Task: estimate the r²SCAN result for La3Al2Ge2 (C2/m, monoclinic).
Answer: plasma frequency 2.52 eV, vF,rms 3.61 ×10⁵ m/s, λ × ρ0 29.4 ×10⁻¹⁶ Ω m², smallest principal plasma frequency 2.41 eV, highest plasma frequency ωp in any direction 2.64 eV and electrical resistivity times electron mean free path (ρ·λ) for transport along the best axis 28.0 ×10⁻¹⁶ Ω m²